Na2Ni7O14 (P-1)
functional: r2SCAN+U
modulus of elasticity in shear: 36 GPa
tensile modulus: 93 GPa

tetragonal SrZn<sub>2</sub>Si<sub>2</sub> (I4/mmm, #139)
functional: r2SCAN
calculated density: 4.80 g/cm3
formation energy with respect to competing phases: -15 meV/atom
cohesive energy (E<sub>coh</sub>): 3.18 eV per atom
density of states at the Fermi energy: 0.16 per eV per atom

monoclinic PdPt<sub>2</sub>RhSe<sub>4</sub>I<sub>2</sub>F<sub>2</sub> (Pm, #6)
functional: rev-vdW-DF2
ΔH<sub>f</sub>: -0.55 eV per atom

hexagonal Zr<sub>3</sub>Fe<sub>5</sub>Al (P6<sub>3</sub>/mcm, #193)
functional: r2SCAN
magnetization M: 0.83 μ_B/atom

KPt3Ga2 (P6/mmm), (20-21) surface
functional: r2SCAN
electron work function: 3.75 eV

hexagonal LaC<sub>6</sub> (P6<sub>3</sub>/mmc, #194)
functional: PBEsol
ΔH<sub>f</sub>: -0.17 eV per atom

triclinic Hg<sub>2</sub>OCl<sub>2</sub> (P-1, #2)
functional: r2SCAN+D4
bulk modulus B<sub>0</sub>: 16 GPa

orthorhombic TiGeO<sub>4</sub> (Pmn2<sub>1</sub>, #31), neutral oxygen vacancy, O-rich chemical potentials
functional: r2SCAN
formation energy: 4.90 eV

monoclinic Ca<sub>5</sub>Pd<sub>2</sub> (C2/c, #15)
functional: r2SCAN
magnetization M: 0.00 μ_B/atom

monoclinic Li<sub>2</sub>W<sub>5</sub>S<sub>12</sub> (P2, #3), (0 0 1) surface plane
functional: r2SCAN+rVV10
surface energy: 0.11 J m⁻²

Ba8GeMo7O32 (P2)
functional: r2SCAN+U
maximum atomic magnetic moment μ<sub>max</sub>: 0.52 μ_B
net magnetization: 0.03 T
energy of the lowest non-ferromagnetic order relative to the ferromagnetic state: 2 meV per magnetic atom

monoclinic Ta<sub>32</sub>Se<sub>5</sub>S<sub>8</sub> (C2/m, #12)
functional: r2SCAN+rVV10
magnetization M: 0.00 μ_B/atom